{"formula": "InGa2Al2As5", "sg": "I-4m2", "xc": "PET-MAD-S 1.6 (machine-learned potential)", "volume per atom [Å³/atom]": 23.9}
{"formula": "SnSi7", "sg": "Amm2", "case": "+0.75% uniaxial strain parallel to [001]", "xc": "WC", "calculated lowest direct bandgap [eV]": 0.415}
{"formula": "BaBi2Te4", "sg": "R-3m", "xc": "LDA", "electron effective mass m* [m0]": 0.13}
{"formula": "ZrV5C6", "sg": "P4/mmm", "xc": "PET-MAD-S 1.6 (machine-learned potential)", "E_f [eV atom⁻¹]": -0.55}
{"formula": "Nb5MoCN5", "sg": "P3m1", "xc": "PBEsol", "density of electronic states g(E) within roughly 0.4 eV on either side of the Fermi level [states/eV per atom]": 0.258, "polycrystalline shear modulus in the Voigt-Reuss-Hill approximation [GPa]": 215.8, "E_Hill [GPa]": 532.9, "C11 [GPa]": 604.5, "C12 [GPa]": 197.2, "C13 [GPa]": 155.8}
{"formula": "VNbP2", "sg": "P-3m1", "xc": "r2SCAN-L", "E_f [eV atom⁻¹]": -0.87}
{"formula": "Cs2TeO3", "sg": "P321", "xc": "TASK", "calculated lowest direct bandgap [eV]": 5.028}
{"formula": "Sn2Zn2Se3Te", "sg": "C2", "xc": "MACE-MPA-0 (machine-learned potential)", "remark": "doubtful: it relaxed to a cell whose proportions differ from the given one's by over 8%", "volume per atom [Å³/atom]": 28.9}
{"formula": "Si5C", "sg": "P-6m2", "case": "-1% uniaxial strain parallel to [1-100]", "xc": "r2SCAN", "a-axis length [Å]": 3.552, "unit-cell parameter c [Å]": 18.11, "D_calc [g/cc]": 2.541, "mean distance to the closest neighbouring atom [Å]": 2.124, "shortest bond length from C to its first coordination sphere [Å]": 1.925, "maximum first-shell bond length around carbon [Å]": 2.141}
{"formula": "InGa3AlP5", "sg": "R3m", "xc": "PBEsol", "remark": "doubtful", "one-third of the trace of the high-frequency dielectric tensor": 10.34, "directionally averaged lattice thermal conductivity κL at 300 K [W/m-K]": 31.23, "basal-plane (⊥ c) lattice thermal conductivity at T = 300 K [W/m-K]": 37.54, "κL along the c axis at 300 K [W/m-K]": 18.60, "directionally averaged lattice thermal conductivity at 300 K without isotope scattering [W/m-K]": 32.16, "directionally averaged long-wavelength refractive index": 3.216}
{"formula": "BaCdS2O8", "sg": "R-3", "xc": "RPA@r2SCAN", "E_f [eV atom⁻¹]": -1.99}
{"formula": "RbKAgAs", "sg": "P21/m", "xc": "PBEsol", "remark": "doubtful", "static k value": 11.8}
{"formula": "Al6GaP3As4", "sg": "R3m", "xc": "PBEsol", "volume per atom [Å³/atom]": 21.8}
{"formula": "Na2CdGeS4", "sg": "I-42m", "xc": "r2SCAN", "mh* (harmonic average over directions) [m0]": 1.146, "polycrystalline shear modulus in the Voigt-Reuss-Hill approximation [GPa]": 13.13, "E_Hill [GPa]": 34.87, "C11 [GPa]": 46.38, "C12 [GPa]": 26.68, "C13 [GPa]": 14.27}
{"formula": "MgSnO2", "sg": "I4mm", "case": "biaxially strained by +1% in the (100) plane", "xc": "r2SCAN+D3(BJ)", "softest optical mode frequency at q = 0 (negative if unstable) [cm^-1]": 218.9}
{"formula": "MgCdZn3Te5", "sg": "R3m", "xc": "HISS+SOC", "calculated lowest direct bandgap [eV]": 2.061}